First-principles data

According to r2SCAN meta-GGA, the (012) triclinic Ga3Ag6Mg2 surface in #2 has a surface energy of 0.84 J/m². According to r2SCAN meta-GGA, the (101) orthorhombic CoVSi surface in #62 has a surface energy of 2.67 J/m². According to r2SCAN meta-GGA, the (110) surface of RuSn in Pm-3m has a surface energy of 1.04 J/m². According to r2SCAN meta-GGA, the (112) tetragonal CdPd6Ta surface in #123 has a surface energy of 1.67 J/m². According to r2SCAN+rVV10, the (11-20) rhombohedral gallium monosulfide surface in #160 has a surface energy of 0.97 J/m². At the r2SCAN+rVV10 level, the (101) tetragonal Bi2In5Te surface in #140 (remark: perhaps lowered by a distortion) shows a surface energy of 0.44 J/m². According to r2SCAN meta-GGA, the (102) tetragonal AlGaAg2Se4 surface in #82 has a surface energy of 0.43 J/m². At the r2SCAN meta-GGA level, the (100) tetragonal Be12Ta surface in #139 shows a surface energy of 2.53 J/m². According to r2SCAN meta-GGA, the (001) tetragonal Zn2Mn6CN surface in #123 has a surface energy of 1.34 J/m². According to r2SCAN meta-GGA, the (01-15) surface of Sr3(AsO4)2 in R-3m has a surface energy of 0.75 J/m². According to r2SCAN meta-GGA, the (11-1) monoclinic IrSnSe surface in #14 has a surface energy of 1.21 J/m². According to r2SCAN+rVV10, the (113) surface of Cs3SbI in C2/m has a surface energy of 0.20 J/m².